[ωB97M-V//r2SCAN+rVV10] methyl-terminated amorphous SiO2 with residual OH (2.8 Si-CH3 and 1.4 OH per nm²), a model of SiOCH, (2,4-dimethylpentadienyl)(ethylcyclopentadienyl)ruthenium adsorbed on a full inhibitor layer of butylphosphonic acid (bound by BuPO3H2 + OH* → PC4H10O3* + H2O; 0.7 per nm²), 1.45 nm² supercell (remark: not checked against measurements; one patch of a glass that a learned potential made; the slab may have a lower form): molecular E_ads, negative for exothermic adsorption = -0.96 eV